β-Si₃N₄(0001) with 6.0 NH₂/nm² and 6.0 NH/nm², band of the Si-N stretch of NH2 bonded to Hf and Si (mixed with the motion of the slab's own bonds; 4 modes per cell) at the reacting site after the step N-H* + Hf(OMe)4 → N-Hf(OMe)3* + MeOH, supercell cross-section 1.5 nm² by DFT (PBEsol) (remark: the product may have lower forms) → mean length of the stretching bonds 1.754 Å
hydroxylated monoclinic HfO2(-111), with 2.3 terminal OH and 2.3 bridging OH per nm², band of the Hf-O stretch of OH bonded to two Hf (mixed with the skeletal bend at Hf bonded to two Cl and four O; one mode per cell) at the reacting site after the step O-HfCl3* + H2O → O-HfCl2(OH)* + HCl (earlier: HfCl4 binds at O-H and loses Cl as HCl), 1.3 nm² cell by rev-vdW-DF2 (remark: the product may have lower forms) → mean length of the stretching bonds 2.162 Å
Si(100)-(2×1), with one NH2 and one H on each dimer, and every NH2 on the same side of the row, band of the Si-N stretch of NH2 bonded to Si (mixed with the motion of the slab's own bonds; 2 modes per cell) at the reacting site before the step N-H* + HfCl4 → N-HfCl3* + HCl, 1.2 nm² cell by DFT (PBEsol) → mean length of the stretching bonds 1.751 Å
a-SiO₂ surface at a coverage of 4.1 OH/nm², band of the antisymmetric Si-O stretch of O bonded to two Si (one mode per cell) at the reacting site after the step O-H* + SiCl4 → O-SiCl3* + HCl, supercell cross-section 1.5 nm² by r2SCAN+rVV10 (remark: one small patch, and a learned potential made the glass; the product may have lower forms) → mean length of the stretching bonds 1.606 Å, Cartesian force constant between the bond's two atoms (along the bond) 28.1 eV/Å²
OH-terminated monoclinic ZrO₂(-111) (4.5 bridging OH nm⁻²), band of the symmetric C-H stretch of CH3 bonded to Si (3 modes per cell) at the reacting site after the step O-H* + SiMe3(NMe2) → O-SiMe3* + HNMe2, supercell cross-section 1.3 nm² by r2SCAN+rVV10 (remark: the product may have lower forms) → mean length of the stretching bonds 1.095 Å, Cartesian force constant between the bond's two atoms (along the bond) 29.8 eV/Å²
bare ruthenium (0001) substrate, band of the Mo-F stretch of F bonded to Mo (one mode per cell) at the reacting site after the step MoF6 → MoF5* + F*, supercell cross-section 1.0 nm² by DFT (PBEsol) (remark: the product may have lower forms) → mean length of the stretching bonds 1.839 Å
hydroxylated alpha-Al₂O₃ (0001) carrying 15.3 × 10¹⁴ bridging OH/cm², band of the antisymmetric Si-C stretch of CH3 bonded to Si (mixed with the rock of CH3 bonded to Si; 2 modes per cell) at the reacting site after the step O-H* + SiMe3Cl → O-SiMe3* + HCl, supercell cross-section 1.4 nm² by rev-vdW-DF2 (remark: the product may have lower forms) → mean length of the stretching bonds 1.892 Å
hydroxylated wurtzite ZnO(0001), with 5.6 bridging OH per nm², band of the antisymmetric C-H stretch of CH3 bonded to Si (6 modes per cell) at the reacting site after the step O-H* + SiMe3(NMe2) → O-SiMe3* + HNMe2, 1.1 nm² cell by DFT (PBEsol) (remark: the slab has an unscreened polarization field; the product may have lower forms) → mean length of the stretching bonds 1.105 Å
OH/H-terminated Ge(100)-(2×1) (one of each per dimer, all OH on the same side of the dimer row), band of the Ge-H stretch of GeH bonded to three Ge (one mode per cell) at the reacting site before the step O-H* + MoO2Cl2 → O-MoO2Cl* + HCl, supercell cross-section 1.3 nm² by r2SCAN+rVV10 → mean length of the stretching bonds 1.539 Å, Cartesian force constant between the bond's two atoms (along the bond) 15.2 eV/Å²
hydroxylated MgO(111), with 13.1 bridging OH per nm², band of the O-H stretch of hydrogen-bonded OH bonded to three Mg (2 modes per cell) at the reacting site after the step O-H* + MoO2Cl2 → O-MoO2Cl* + HCl, supercell cross-section 0.9 nm² by r2SCAN+rVV10 (remark: the product may have lower forms) → mean length of the stretching bonds 0.962 Å, Cartesian force constant between the bond's two atoms (along the bond) 49.0 eV/Å², hydrogen-bond length from H to O 2.09 Å
AlN(10-10), with one NH2 on each top Al and one H on each top N, band of the Al-N stretch of NH2 bonded to Al and Hf (one mode per cell) at the reacting site after the step N-H* + HfCl4 → N-HfCl3* + HCl, 0.9 nm² cell by r2SCAN+rVV10 (remark: the product may have lower forms) → mean length of the stretching bonds 1.901 Å
hydrogen-covered (100) face of Si₀.₅Ge₀.₅ (2×1 phase, one H bound to each dimer atom), band of the symmetric C-H stretch of CH3 bonded to Si (3 modes per cell) at the reacting site after the step Si-H* + SiMe3(NMe2) → Si-SiMe3* + HNMe2, supercell cross-section 1.2 nm² by rev-vdW-DF2 (remark: one random arrangement of the alloy; the product may have lower forms) → mean length of the stretching bonds 1.103 Å